Calculated properties

With r²SCAN+rVV10, we obtain for Ag2MoBr6 (R-3) a near-Fermi-level density of states (DOS, window half-width ≈ 0.2 eV) of 0.555 states/eV per atom, a spin polarisation of the electronic states near the Fermi level of 96.25 % and a largest atomic spin magnetic moment of 2.076 Bohr magnetons.

Calculations on Cr2Co3Ir3 (Fmmm) (under uniaxial strain of +2.25% in the [100] direction) with SOGGA (remark: doubtful) yield a near-Fermi-level density of states (DOS, window half-width ≈ 0.2 eV) of 0.988 states/eV per atom, a spin polarisation of the electronic states near the Fermi level of 31.89 % and a largest atomic spin magnetic moment of 1.654 Bohr magnetons.